Simulation summary

Na6B2Se5S (P1) by r2SCAN meta-GGA (remark: doubtful) → directionally averaged hole effective mass (harmonic mean) 1.588 m_0
Ga2Al2Sb3As (P3m1) by DFT (PBE) (remark: doubtful: the gap is so narrow that the bands may be inverted) → directionally averaged hole effective mass (harmonic mean) 0.122 m_0
WSSe (R3m), sheet, 2 layers by PBE+rVV10L → directionally averaged hole effective mass (harmonic mean) 0.979 m_0
MgTe (F-43m) by GLLB-SC → directionally averaged hole effective mass (harmonic mean) 0.503 m_0